tellurium(IV) oxide [Fdd2], +1% biaxial strain parallel to (001)
functional: TASK
calculated electronic band gap: 4.13 eV
experimental value: unstrained TeO2 (amorphous): optical gap 3.37 eV

NaIn2I3 [Immm]
functional: r2SCAN meta-GGA
unit cell dimension a: 4.721 Å
cell length b: 6.854 Å
lattice parameter c: 14.76 Å
theoretical density: 4.405 g/cm^3
average nearest-neighbor distance: 3.327 Å
average nearest-neighbor distance around I (CN = 6): 3.419 Å